Calculated properties

* Zr₄CuGa [I422, #97]: DFT-r2SCAN resistivity from phonons at 300 K (in the basal plane) 118.4 μΩ cm, resistivity from phonons at 300 K (along c) 74.19 μΩ cm, electron-phonon coupling constant λ 0.619, electrons' mean free path at 300 K 2.535 nm
* SrRhZn [P-6m2, #187]: DFT-r2SCAN resistivity from phonons at 300 K (in the basal plane) 6.229 μΩ cm, resistivity from phonons at 300 K (along c) 24.81 μΩ cm, electron-phonon coupling constant λ 0.160, electrons' mean free path at 300 K 20.81 nm
* HfZr₂Cu [P4/mmm, #123], at the lattice parameters of HfZr₂Ag: DFT-PBEsol resistivity from phonons at 300 K (in the basal plane) 37.27 μΩ cm, resistivity from phonons at 300 K (along c) 51.33 μΩ cm, electron-phonon coupling constant λ 0.300, electrons' mean free path at 300 K 5.791 nm
* RuCu₄Al₃ [P3m1, #156]: DFT-r2SCAN resistivity from phonons at 300 K (in the basal plane) 36.19 μΩ cm, resistivity from phonons at 300 K (along c) 35.72 μΩ cm, electron-phonon coupling constant λ 1.047, electrons' mean free path at 300 K 5.308 nm
* TaNb₂TiN₄ [P3m1, #156]: DFT-r2SCAN resistivity from phonons at 300 K (in the basal plane) 38.63 μΩ cm, resistivity from phonons at 300 K (along c) 298.0 μΩ cm, electron-phonon coupling constant λ 0.442, electrons' mean free path at 300 K 8.082 nm
* Ti2VC2Si [P63mc]: DFT-r2SCAN resistivity from phonons at 300 K (in the basal plane) 28.49 μΩ cm, resistivity from phonons at 300 K (along c) 46.93 μΩ cm, electron-phonon coupling constant λ 0.443, electrons' mean free path at 300 K 5.894 nm
* LaNiCuSi [P-6m2, #187]: DFT-r2SCAN resistivity from phonons at 300 K (in the basal plane) 37.30 μΩ cm, electron-phonon coupling constant λ 0.902, electrons' mean free path at 300 K 3.412 nm
* HfTi2Ru [P4/mmm]: DFT-r2SCAN resistivity from phonons at 300 K (in the basal plane) 26.43 μΩ cm, resistivity from phonons at 300 K (along c) 42.49 μΩ cm, electron-phonon coupling constant λ 0.518, electrons' mean free path at 300 K 3.626 nm